Crystal; System; Functional; Shortest bond length between an H atom of the adsorbate and an Cu atom of the surface [angstrom]
SiMe3(NHSiMe3) adsorbed on bare Cu(111); intact molecule, surface coverage 0.67 nm^-2; r2SCAN+rVV10; 2.30